First-principles data

GGA-PBEsol run on La2AlTaO7 (lanthanum aluminum tantalum oxide) [Cmmm, #65] finished: me* = 0.28 m₀
GLLB-SC run on ordered In0.25Al0.75As [P-43m, #215], +2.25% uniaxial strain along [001] finished: me* = 0.13 m₀
GGA-PBEsol run on YAl5N6 (yttrium aluminum nitride) [P-3m1, #164] (remark: doubtful: the gap is so narrow that the bands may be inverted) finished: me* = 0.52 m₀
GGA-PBEsol run on B2CS [R3m] finished: me* = 0.35 m₀
LAK run on In3Al2BN6 [P3m1, #156] finished: me* = 0.18 m₀
GGA-PBEsol run on ZrSiC2 [R3m, #160] finished: me* = 0.49 m₀
r²SCAN run on Sc4Al3N7 [R-3m] finished: me* = 0.37 m₀
r2SCAN+rVV10 run on ordered W0.25Mo0.75SSe [P3m1, #156] finished: me* = 0.59 m₀
r2SCAN+rVV10 run on PbZnS2 (lead zinc sulfide) [R-3m, #166] finished: me* = 0.22 m₀
r²SCAN run on Mg2LuTaO6 (magnesium lutetium tantalum oxide) [P4/mmm, #123] finished: me* = 0.27 m₀
RPBE run on YAlN2 (yttrium aluminum nitride) [P3m1, #156] finished: me* = 0.25 m₀
GGA-PBE run on ordered Ba0.5Sr0.5O [R-3m, #166], -1.5% biaxial strain in the (0001) plane finished: me* = 0.50 m₀
GGA-PBEsol run on spinel magnesium gallate finished: me* = 0.28 m₀
r²SCAN run on K3NaW2O6 [P-3] (remark: doubtful) finished: me* = 4.63 m₀
GGA-PBEsol run on hafnium germanate [P-4m2, #115] finished: me* = 0.24 m₀
GGA-PBE run on ordered Mg0.5Zn0.5O [R3m, #160], at 4 GPa finished: me* = 0.24 m₀
LDA run on GaAl2N3 (gallium aluminum nitride) [P3m1, #156], -1% biaxial strain in the (0001) plane finished: me* = 0.30 m₀
LDA run on LiPO2 [P3m1, #156] finished: me* = 1.13 m₀
r²SCAN run on β-tridymite silicon dioxide [P63/mmc, #194], -2.4% uniaxial strain along [11-20] finished: me* = 0.61 m₀ [experiment: SiO2 (amorphous): electron mass 0.5 m_e (film, tunnelling effective mass, thermally grown thin oxide, Fowler-Nordheim tunnelling)]
r²SCAN run on Si3Ge3N8 [R3] finished: me* = 0.36 m₀
RPBE+U run on TiSi2O6 [C222, #21], -0.75% biaxial strain in the (100) plane (remark: doubtful) finished: me* = 3.01 m₀
GGA-PBEsol run on barium digermanate [P-1, #2] finished: me* = 0.32 m₀
WC run on sodium germanate [Cmc21, #36], +1.5% biaxial strain in the (001) plane finished: me* = 0.42 m₀
optB88-vdW run on ordered Ga1.5In0.5O3 [Cm, #8], at 4 GPa finished: me* = 0.20 m₀